{"formula": "Mg3Zn3S2Se2Te2", "sg": "P1", "xc": "PBEsol", "B0 [GPa]": 53}